Calculated properties

formula  symmetry  functional  remark  result
ordered Al$_{0.75}$In$_{0.25}$N  I4/mmm  DFT (PBEsol)  -  mean atomic volume 9.5 Å³ per atom
Al$_3$O$_6$Sc  R3  DFT (LDA)  doubtful  m$_h$* (harmonic average over directions) 1.075 m_e